O vacancy plus S close to the interface between amorphous Al2O3 and β-phase Ga2O3(-201), 1.1 Å from interface 1 on the amorphous Al2O3 side | HISS (remark: one site in one model; a metastable level in HSE06; the passivant doesn't stay bonded at the defect; includes a wider rearrangement of the stack; its depth differs with its charge; the same calculation in HSE06 missed its lab check) | transition level above valence band of β-Ga2O3 (+6/+5): 3.69 eV